{"compound": "O vacancy with added H near the interface of monoclinic HfO₂(001) on amorphous SiO₂", "system": "0.8 Å from interface 2 in m-HfO₂", "method": "TASK", "remark": "one site in one model; the passivant doesn't stay bonded at the defect; includes a wider rearrangement of the stack; its depth differs with its charge; the same calculation in HSE06 missed its lab check", "E_t − E_V (+3/+1, m-HfO₂) [eV]": 2.25}
{"compound": "baddeleyite (zirconia)", "system": "complex of substitutional N on the O site and substitutional La on the Zr site, charge -1, spin 1/2, on the O site with 4 Zr at a mean 2.21 Å, about C1 symmetry, nucleus: O with 2 Zr at 1.98 to 2.07 Å and 1 La at 2.24 Å, 4.49 Å from the atom with the most spin", "method": "PBEsol on HSE06 geometries", "remark": "this charge is never the stable one", "isotropic ¹⁷O HFCC [MHz]": -8.14, "anisotropic ¹⁷O hyperfine coupling constant b (A∥ = a + 2b) [MHz]": -5.19, "e²qQ/h for ¹⁷O [MHz]": 0.99, "net spin within the atom's Voronoi cell [electrons]": 0.032}
{"compound": "excess fluorine atom in a-Ru₇₀Ta₃₀", "system": "in one cell, at the highest saddle of the easiest endless path, with nearby atoms Ru 2.10, Ru 2.19, Ru 2.40, Ta 2.45, Ta 2.46, Ru 2.54 Å away, without zero-point energy", "method": "r2SCAN", "remark": "not checked against measurements; for H in metallic glasses such barriers are mostly above the measured ones; a learned potential made the glass", "activation energy for permeation per atom relative to F₂ gas [eV]": 0.02}
{"compound": "amorphous Al2O3 on β-Ga2O3(-201)", "system": "O atom (bonded to 2 Al at 1.76 to 1.78 Å and 1 Ga at 2.22 Å; 4.6 Å from the defect's centre; 1.0 Å into the amorphous Al2O3 from the interface) at an O vacancy (charge 0; 0.8 Å into the β-Ga2O3 from the interface) in a stack", "method": "PBEsol ΔSCF on HSE06 geometries", "remark": "atoms' shifts narrowly missed their lab check; one small model of the interface; the glass has partly ordered", "ΔE_B(O 1s) relative to the same atom in the defect-free system [eV]": 0.02, "O 1s binding-energy shift excluding final-state screening, vs. the same atom with no defect [eV]": -0.02, "final-state contribution to the O 1s core-level shift relative to the same atom without the defect [eV]": 0.04}
{"compound": "amorphous oxide of In and Zn in the atomic ratio 1:3", "system": "O atom (bonded to 1 In and 3 Zn; 2.76 Å from the defect) at an O vacancy holding two H (charge +2; as one H on metal and a hydroxyl; the missing O was bonded to 3 In and 1 Zn; nearest metals Zn at 1.7 Å, In at 2.0 Å, In at 2.6 Å, In at 3.0 Å and In at 3.6 Å)", "method": "r2SCAN", "remark": "not checked against measurements; a learned potential made the glass; without the cell's charged background, about 0.2 eV higher per unit of positive charge; with the core hole its sign may differ", "initial-state chemical shift of the O 1s binding energy from its mean in the defect-free film [eV]": -0.19, "defect-induced initial-state shift in the O 1s binding energy of the same atom [eV]": -0.08}
{"compound": "amorphous In-Ga-Zn-O (In:Ga:Zn = 1:4:1)", "system": "O atom (neighbours Ga at 1.87 Å (which has 4 O), Ga at 1.89 Å (5 O), Ga at 2.14 Å (6 O)), melt-quench model no. 6, without defects, 1 eV smearing, energy calibration from the experimental ZnO peak position", "method": "r2SCAN with a full core hole", "remark": "such values missed their lab check; a learned potential made the glass", "O K-edge absorption threshold (taken at a cross-section of 0.25 Mb) [eV]": 531.91, "normalized first moment of the O K-edge XAS spectrum over 528–548 eV [eV]": 538.65, "X-ray absorption peak energy E_p (O K edge, 1st of 4 peaks) [eV]": 533.9, "energy of the 2nd of 4 peaks in the O K-edge XANES [eV]": 537.7, "photon energy at the 3rd of 4 O K-edge absorption maxima [eV]": 539.4, "O K-edge XAS peak position (4th of 4 peaks) [eV]": 546.5}
{"compound": "substitutional V on the Ta site in amorphous Ir₄₅Ta₅₅", "system": "mean across local environments, one per site", "method": "r2SCAN", "remark": "a learned potential made the glass", "Bader charge on the V atom [e]": 0.81, "QTAIM atomic volume of V [Å3]": 10.4, "local moment on the V atom [μ_B]": 0.3, "distance between V and the closest atom [Å]": 2.57}
{"compound": "short-circuited TaC(111)/Al₀.₇₅Y₀.₂₅N(0001)/TaC(111) capacitor with a wurtzite film and C-terminated electrodes", "system": "idealized single-domain stack with sharp interfaces, film of 8 cation planes with minority cations ordered in zigzag chains, its in-plane lattice imposed on TaC (NaCl prototype)", "method": "r2SCAN+rVV10", "remark": "this method missed its lab check; the electrode is strained by up to 6.2%; includes any change in the interface's bonding", "n-type SBH difference between polarization states (away from minus toward the electrode) [eV]": -0.93, "eff. screening length [Å]": -0.034}
{"compound": "monoclinic hafnium oxide", "space_group": "#14", "system": "complex of substitutional Sc on the Hf site and substitutional C on the O site, charge 0, spin 1/2, on the O site with 3 Hf at a mean 2.08 Å, about C1 symmetry, nucleus: O with 4 Hf at 2.16 to 2.24 Å, 2.64 Å from the atom with the most spin", "method": "PBEsol on HSE06 geometries", "isotropic ¹⁷O HFCC [MHz]": -12.0, "anisotropic ¹⁷O hyperfine coupling constant b (A∥ = a + 2b) [MHz]": -5.00, "e²qQ/h for ¹⁷O [MHz]": -0.98, "net spin within the atom's Voronoi cell [electrons]": 0.033}
{"compound": "amorphous oxide of In and Ga in the atomic ratio 2:1", "system": "O atom (bonded to 3 In and 1 Ga; 2.77 Å from the defect) at an O vacancy holding one H (charge -1; as H on metal; the missing O was bonded to 2 In and 1 Ga; nearest metals In at 1.9 Å, In at 2.0 Å, Ga at 2.8 Å, In at 3.4 Å and In at 3.4 Å)", "method": "HSE06 on r2SCAN geometries", "remark": "such values missed their lab check; a learned potential made the glass; it may ionize in a larger cell; metals trap two of the electrons, and in HSE06 such forms are almost never as stable as charge +1; includes a lasting rearrangement of the glass", "¹⁷O quadrupole coupling C_Q (eQV_zz/h) [MHz]": 1.83}
{"compound": "a-SiO₂ with 4.1 surface OH sites per nm²", "system": "band of the Si-O stretch of OH bonded to Si (mixed with the motion of the slab's own bonds; the lower in wavenumber of 2 such; 4 modes per cell) at the reacting site before the step O-H* + SiMe3(NMe2) → O-SiMe2(NMe2)* + CH4, 1.5 nm² supercell", "method": "r2SCAN+rVV10", "remark": "one small patch, and a learned potential made the glass", "average length of the bonds undergoing the stretching vibration [Å]": 1.621, "longitudinal Cartesian force constant between the bonded atoms [eV/Å²]": 27.8, "contribution of the assigned motion to the band [%]": 73}
{"compound": "reaction Cu(Me-amd)* → Cu* + Me-amd* on Al-terminated θ-CuAl2(001) precovered with 16.4 H per nm²", "system": "1.46 nm² cell, Me-amd: N,N'-dimethylacetamidinate", "method": "RPBE//rev-vdW-DF2", "remark": "the saddle has no imaginary mode on a rigid slab; the surface itself rearranges; the layer rearranges into a higher form than its reference, and a lower one may exist; the search may have missed a lower arrangement of the layer; may include a further rebuilding of the surface", "energy of the activated complex relative to the reactant in the gas phase [eV]": -2.37}
{"compound": "tantalum hemicarbide (Ta₂C)", "space_group": "#164", "system": "Fᵢ diffusion, F adjacent to 4 Ta and 1 C at the highest saddle of the three-dimensional diffusion path, with host C shifted out of lattice positions", "method": "r2SCAN", "Bader charge on F [e]": -0.85, "volume of the F atom's Bader basin [Å3]": 7.6}
{"compound": "the reaction Rh(CH2CHCH2)(CO)* → Rh(CH2CHCH2)* + CO* on Si-terminated MnP-type RhSi(011) (axes b < a < c) precovered with 6.3 Cl per nm²", "system": "1.58 nm² cell", "method": "r2SCAN+rVV10//rev-vdW-DF2", "remark": "this method puts whole depositions too far uphill", "ΔE_r (each adsorbed species calculated separately) [eV]": -0.09}
{"compound": "vitreous MgSiO₃", "system": "reaction Si-O + HCl → Si-Cl + H-O of one molecule with one Si-O bond, at one 1.62 Å bond picked for a low product, with the attacked Si bonded to 4 O, and the leaving O to 1 Si and 2 Mg at angles of 93° and 145° to the bond, in the product", "method": "r2SCAN+rVV10", "remark": "a learned potential made the glass; other bonds change too; the molecule splits at another bond first", "Si–O distance (attacked atom to leaving atom) [Å]": 3.12, "distance between the attacked Si and the Cl of the molecule [Å]": 2.07, "d(Cl_molecule–H_transferred) [Å]": 3.19, "distance d(O–H) between the leaving and transferred atoms [Å]": 0.97}
{"compound": "the aqueous oxidation of the Ge-Ge bond of Ge(GeH3)2(OH)-GeH3 (a cluster model of germanium) by H2O2 with NH3", "system": "3 further explicit waters, etchant at 1 mol/L, its parts already together, multistep oxidation", "method": "LC-ωPBE-D3(BJ)/SMD//B3LYP-D4", "remark": "this method missed its lab check", "complexation free energy at 25 °C (reactant complex minus separated reactants) [kJ mol⁻¹]": 14.6, "G_rel of the intermediate (adduct, 25 °C, separated reactants as reference) [kJ mol⁻¹]": 38.6, "G_rel of TS2 (Ge–O formation + Ge–Ge scission + O–O scission + H transfer, 25 °C, zero at isolated reactants) [kJ mol⁻¹]": 129.0, "Gibbs free energy change from the separated reactants to the product complex at 25 °C [kJ mol⁻¹]": -344.2}